First-principles data

At the G0W0@ωB97X-D3(BJ)//ωB97X-D3(BJ) level, gaseous Cr(C6H6)(CO)2 (name: (benzene)dicarbonylchromium) (remark: not checked against measurements; a ground state's spin is unsure) shows a negative of the energy of occupied level 13 relative to vacuum, counted from the highest, degenerate levels grouped of 15.0 eV, a negative of the energy of occupied level 14 relative to vacuum, counted from the highest, degenerate levels grouped of 15.3 eV, a negative of the energy of occupied level 15 relative to vacuum, counted from the highest, degenerate levels grouped of 15.4 eV, a negative of the energy of occupied level 16 relative to vacuum, counted from the highest, degenerate levels grouped of 16.4 eV, a negative of the energy of occupied level 17 relative to vacuum, counted from the highest, degenerate levels grouped of 18.0 eV and a negative of the energy of occupied level 18 relative to vacuum, counted from the highest, degenerate levels grouped of 18.1 eV.

At the DFT-r2SCAN level, an In atom (bonded to 5 O; to 6 O without the defect; 2.87 Å from the defect) at interstitial H (charge +1; as a hydroxyl; nearest metals Ga at 2.3 Å, In at 2.5 Å, Ga at 2.8 Å, In at 2.9 Å and Zn at 3.0 Å) in In-Ga-Zn oxide (amorphous, 5:1:3 metal atomic ratio) (remark: such values missed their lab check, which had only other elements; a learned potential made the glass; includes a lasting rearrangement of the glass) shows a ¹¹⁵In C_Q of 240 MHz and an electric field gradient asymmetry parameter of 0.55.

According to PBEsol on r2SCAN geometries, vacancy-mediated Mg diffusion in molybdenum disilicide (I4/mmm, no. 139) (occupying the Si lattice site, associated with a missing Si atom) (remark: not checked against measurements; activation energies built on it missed their lab check) has an E_m in the (001) plane of 0.75 eV, an upper bound on the 3D migration barrier of 1.93 eV and a maximum saddle-point energy of the dopant-moving jumps, with the lowest dopant–vacancy pair as zero of 0.34 eV.

According to LC-ωPBE-D3(BJ)/SMD//B3LYP-D4, aqueous Zr–N bond cleavage by H2O in Zr(OH)3-NHZr(OH)3 (oxidized Zr nitride surface cluster) (3 extra explicit H2O, pure water, hydrolysis reaction) (remark: this method missed its lab check; rough, as its top isn't a saddle; the metal has fewer neighbors than in many solids, so may react far more easily than its film; the metal may hold too few waters; ωB97M-V's barriers on metals are below measured ones; forms with a further bridge, which can be much lower, were left out) has a ΔG‡(25 °C, largest rise from reactants or any earlier minimum) of 56.1 kJ/mol and a common logarithm of the transition-state theory (TST) rate per bond per second in pure water at 25 °C of 3.0.

According to rev-vdW-DF2, an ordered monolayer of the phosphonic acid C12H24F3O3P (R-PO(OH)2 → RPO3H* + ½ H2, R = 12,12,12-trifluorododecyl) on adsorbate-free RuAl(110) (molecules packed at 3.99 per nm², 1 to a cell) (remark: this kind of calculation missed its lab check; r2SCAN+rVV10's magnetism here may be an artefact) has a coating thickness t (highest atom of the surface before coating to highest atom of the monolayer, H ignored) of 15.1 angstrom.

According to DFT-HSE06, an As dangling bond (back-bonded to two Ga and one In) near the Al2O3/In0.5Ga0.5As(110) interface (1.0 Å into the In0.5Ga0.5As from interface 1, the upper (110) face of In0.5Ga0.5As against Al2O3, total charge 0, reaction: among the atoms of As• + HCl, a step that breaks As-Ga, Al-O, Al-O, Al-O, Al-Cl and O-H and forms As-Cl, Ga-O, Al-O, Al-H, O-Al, Al-O and Al-H) (remark: one path at one site in one model; a more direct path may be much lower; may include a change elsewhere in the stack; the reactants have a lower arrangement; not checked against measurements) has a forward energy barrier of 2.42 eV.

According to DFT-HSE06, Cd on Si's site in α-quartz SiO2 (P3221) (charge +2, spin 2, about C2 symmetry, nucleus: O with 2 Si at 1.59 to 1.63 Å, 2.47 Å from the atom with the most spin, mean of 2 alike) (remark: a lower, rearranged state exists; the ground state is unsure) has an isotropic hyperfine parameter a for ¹⁷O of -1.43 MHz, an A_dip(¹⁷O) (A∥ = A_iso + 2A_dip) of -4.75 MHz, a ¹⁷O quadrupole coupling constant of -4.94 MHz, an asymmetry parameter η of 0.76, an atomic spin population (Voronoi partitioning) of 0.102 electrons and a N_s↑ − N_s↓ in the atom's PAW sphere of 0.002 electrons.

At the r2SCAN on HSE06 geometries level, a complex of an As substitutional on N and a P substitutional on N in wurtzite gallium nitride (charge +1, spin 1/2, about C1 symmetry, nucleus: Ga with 3 N at 1.92 Å and 1 As at 2.35 Å, 2.35 Å from the atom with the most spin) (remark: the isotropic part lacks core polarization; in a test radical the isotropic part was over 25% off the all-electron value) shows an isotropic hyperfine parameter a(⁶⁹Ga) of 61.6 MHz and a Ga-69 dipolar hyperfine constant A_dip (A∥ = A_iso + 2A_dip) of 26.7 MHz.

According to HSE06 ΔSCF on r2SCAN+rVV10 geometries, an O atom (bonded to C, and to Si of the surface) of intact adsorbed acetylacetone (enol) on Si0.5Ge0.5(100)-p(2×2) (clean, asymmetric-dimer model) (θ = 0.82 nm⁻²) (remark: not checked against measurements; one random arrangement of the alloy) has a shift in oxygen 1s binding energy from that of oxygen bonded to carbon in acetylacetone vapor of -0.46 eV.

At the rev-vdW-DF2 level, SiH3Cl on NbSi2(10-12) with Si termination and an Cl precoverage of 9.1 per nm² (lateral cell area: 1.53 nm²) (remark: the surface itself rearranges; the layer rearranges into a lower form than its reference; an adsorbed state may be short-lived; the layer has a lower arrangement that the search missed; the search may have missed a lower arrangement of the layer; may include a further rebuilding of the surface) shows a Si-H bond length of the adsorbed species of 1.49 angstrom and a Si-Cl bond length of the adsorbed species of 2.08 angstrom.

At the HSE06 on r2SCAN geometries level, an O atom (bonded to 2 Ga and 1 Zn; 2.81 Å from the defect) at an O vacancy holding two H (charge 0; as two H on metals; the missing O was bonded to 2 Ga and 2 Zn; nearest metals Zn at 1.7 Å, Ga at 2.0 Å, Ga at 2.2 Å, Zn at 2.4 Å and Zn at 3.5 Å) in amorphous Ga-Zn oxide (Ga:Zn = 2:1) (remark: such values missed their lab check; a learned potential made the glass; the sign means little, as η is near 1) shows a ¹⁷O quadrupole coupling constant (C_Q) of 5.10 MHz.

At the DD-r2SCAN level, a Co substitutional on Hf in zircon-type hafnium silicate (lowest formation energy configuration for each q) (remark: the supercell may bias an open shell's anisotropy; not checked against measurements) shows a lowest diagonal component of the elastic dipole tensor in its principal axes, for charge state -1 and a Fermi level at the valence band edge (positive if it swells the crystal) of -10.0 eV, a P_2 (principal elastic dipole components ordered P_1 ≤ P_2 ≤ P_3, positive = expansive), q = -1, E_F = E_VBM of -5.4 eV and a highest principal component of the elastic dipole tensor, P_max (charge state -1, Fermi level at the valence band maximum, positive for expansion of the host) of 1.4 eV.